ReCl3 (R-3m): calculated and measured properties

Formation energy: calculated: RPA, on the r2SCAN+rVV10 structure -0.73 eV/atom; revPBE+D3 -0.72 eV/atom; vdW-DF3-opt2 -0.853 eV/atom; LDA -0.912 eV/atom; PBE+D3 -0.766 eV/atom; r²SCAN -0.883 eV/atom; BEEF-vdW, with its ensemble's spread -0.771 eV/atom; r2SCAN+D4 -0.911 eV/atom; r2SCANh -0.876 eV/atom; r2SCAN+rVV10, corrected for spin-orbit coupling -0.9 eV/atom; HSE06+D3 -0.745 eV/atom; r2SCAN+D3 -0.904 eV/atom; rVV10 -0.85 eV/atom; r2SCAN, corrected for spin-orbit coupling -0.867 eV/atom | expt.: -263.6 kJ/mol, or -0.683 eV/atom (formation enthalpy, hexagonal, 298 K); -264 kJ/mol, or -0.684 eV/atom (formation enthalpy, 298 K); -263.8 kJ/mol, or -0.6835 eV/atom (formation enthalpy, 298 K); -789 kJ/mol for Re3Cl9, or -0.681 eV/atom (formation enthalpy, hexagonal, 298 K)
Cohesive energy: calculated: RPA, on the r2SCAN+rVV10 structure 3.57 eV/atom; r2SCAN+rVV10 3.9 eV/atom; diffusion Monte Carlo, on the r2SCAN+rVV10 structure 3.42 eV/atom; r²SCAN 3.68 eV/atom | expt.: 3.65 eV per atom (heats of formation)
Density: calculated: r2SCAN+rVV10 4.77 g/cm³ | expt.: 4.81 g/cm³ (298 K); 4.9 g/cm³